triclinic Ga$_{4}$Se$_{3}$S$_{5}$ [P1, triclinic] by r2SCAN => cell parameter a 6.501 Å, b 7.329 Å, lattice constant c 7.498 Å, crystallographic density D$_{x}$ 3.879 g cm⁻³, average nearest-neighbor distance 2.269 Å, shortest Ga–X distance (X in the first shell) 2.191 Å
hexagonal BaNi [P6$_{3}$/mmc, hexagonal] by r2SCAN => cell parameter a 5.158 Å, lattice constant c 4.704 Å, crystallographic density D$_{x}$ 6.006 g cm⁻³, average nearest-neighbor distance 2.777 Å